Calculated properties

SCAN+rVV10 run on tetragonal CaMnAsH (space group P4/nmm, no. 129) finished: mean density of states in a window of roughly ±0.4 eV centred on EF = 0.373 states/eV per atom, spin polarisation near the Fermi level = -15.50 %, maximum atom-resolved spin moment = 2.450 Bohr magnetons
optB86b-vdW run on tetragonal Cr6CuPt (space group P-4m2, no. 115), 2/2 SL finished: mean density of states in a window of roughly ±0.4 eV centred on EF = 1.150 states/eV per atom, spin polarisation near the Fermi level = 0.09 %, maximum atom-resolved spin moment = 0.807 Bohr magnetons
PBEsol run on monoclinic NiTi (space group P2_1/m, no. 11) finished: mean density of states in a window of roughly ±0.4 eV centred on EF = 0.929 states/eV per atom
SOGGA run on Ti2ZnN (space group P63/mmc) finished: mean density of states in a window of roughly ±0.4 eV centred on EF = 0.534 states/eV per atom
OFR2 run on Gd2SbO2 (space group I4/mmm) finished: mean density of states in a window of roughly ±0.4 eV centred on EF = 0.147 states/eV per atom, spin polarisation near the Fermi level = -5.12 %, maximum atom-resolved spin moment = 6.641 Bohr magnetons
HSEsol run on tetragonal HfFeIr2Co2Ga2 (space group P-4m2, no. 115) finished: mean density of states in a window of roughly ±0.4 eV centred on EF = 0.193 states/eV per atom, spin polarisation near the Fermi level = 91.16 %, maximum atom-resolved spin moment = 3.351 Bohr magnetons
r²SCAN run on rhombohedral Nb2RuCo3 (space group R-3m, no. 166) finished: mean density of states in a window of roughly ±0.4 eV centred on EF = 1.365 states/eV per atom
optPBE-vdW run on trigonal InSnCu2 (space group P-3m1, no. 164), 2/2 SL finished: mean density of states in a window of roughly ±0.4 eV centred on EF = 0.353 states/eV per atom
PBEsol run on Sn2MoWO8 (space group Imm2), 1 + 1 superlattice finished: mean density of states in a window of roughly ±0.4 eV centred on EF = 0.361 states/eV per atom, spin polarisation near the Fermi level = 12.33 %, maximum atom-resolved spin moment = 1.818 Bohr magnetons
LDA run on A15 Ta3Au (space group Pm-3n, no. 223) finished: mean density of states in a window of roughly ±0.4 eV centred on EF = 1.123 states/eV per atom
OFR2 run on monoclinic Ta2Pd5Ir5 (space group P2/m, no. 10), 1/1 SL finished: mean density of states in a window of roughly ±0.4 eV centred on EF = 0.826 states/eV per atom
BEEF-vdW run on HfSc2Cu (space group P4/mmm) finished: mean density of states in a window of roughly ±0.4 eV centred on EF = 1.159 states/eV per atom
PBEsol run on Ba2Cu2BiAs (space group P-6m2), 1 + 1 superlattice finished: mean density of states in a window of roughly ±0.4 eV centred on EF = 0.303 states/eV per atom
HSE06 run on monoclinic Zr2CoNiGe2 (space group P2_1/c, no. 14), 2/2 SL finished: mean density of states in a window of roughly ±0.4 eV centred on EF = 0.390 states/eV per atom
PBEsol run on MnCo3Al2Ga2 (space group P4mm), 2 + 2 superlattice finished: mean density of states in a window of roughly ±0.4 eV centred on EF = 0.528 states/eV per atom, spin polarisation near the Fermi level = -4.20 %, maximum atom-resolved spin moment = 2.182 Bohr magnetons, spin-orbit-induced magnetic anisotropy energy (positive for an easy axis) = 0.062 meV atom⁻¹, Ku = 0.848 MJ/m³, orbital magnetic moment of the most magnetic element = 0.030 Bohr magnetons
HSE06 run on CrCo2Ru (space group I-4m2) finished: mean density of states in a window of roughly ±0.4 eV centred on EF = 0.801 states/eV per atom
LAK run on monoclinic ZrTi2NiSi4 (space group Pm, no. 6) finished: mean density of states in a window of roughly ±0.4 eV centred on EF = 0.531 states/eV per atom
HSE06 run on tetragonal VRh (space group P4/mmm, no. 123) finished: mean density of states in a window of roughly ±0.4 eV centred on EF = 0.806 states/eV per atom
HSE06 run on orthorhombic FeCoSi (space group Pnma, no. 62) (remark: doubtful: it relaxed to a cell whose proportions differ from the given one's by over 8%) finished: mean density of states in a window of roughly ±0.4 eV centred on EF = 0.237 states/eV per atom, spin polarisation near the Fermi level = -8.03 %, maximum atom-resolved spin moment = 2.949 Bohr magnetons
HSE06 run on orthorhombic LiMgYAg (space group Pmm2, no. 25), 2/2 SL (remark: doubtful: it relaxed to a cell whose proportions differ from the given one's by over 8%) finished: mean density of states in a window of roughly ±0.4 eV centred on EF = 0.560 states/eV per atom
LDA run on tetragonal Sc2Pt2Pd2ZnCd (space group P-4m2, no. 115), 1/1 SL finished: mean density of states in a window of roughly ±0.4 eV centred on EF = 0.442 states/eV per atom
HISS run on monoclinic TaPd5 (space group C2/m, no. 12) finished: mean density of states in a window of roughly ±0.4 eV centred on EF = 0.340 states/eV per atom
OFR2 run on CaIrO3 (space group Cmcm) finished: mean density of states in a window of roughly ±0.4 eV centred on EF = 0.456 states/eV per atom, maximum atom-resolved spin moment = 0.452 Bohr magnetons
AM05 run on IrRhGe2 (space group Pmc21), 1 + 1 superlattice finished: mean density of states in a window of roughly ±0.4 eV centred on EF = 0.494 states/eV per atom